At the r2SCAN level, missing O atom with H added, near the boundary of amorphous HfO2 on amorphous Al2O3 (a-Al2O3 side of interface 1, d = 5.0 Å) (remark: one site in one model; a metastable level in HSE06; the glass itself may hold the carrier; the same calculation in HSE06 missed its lab check) shows a (+1/0) charge transition level above the a-HfO2 VBM of 3.90 eV and a (0/-1) charge transition level above the a-HfO2 VBM of 3.80 eV.
According to HISS, an O vacancy with added N near the interface of amorphous HfO2 on amorphous SiO2 (2.0 Å into the amorphous HfO2 from interface 1) (remark: one site in one model; a metastable level in HSE06; includes a wider rearrangement of the stack; the same calculation in HSE06 missed its lab check) has a (+3/+2) charge transition level above the a-HfO2 VBM of 2.02 eV.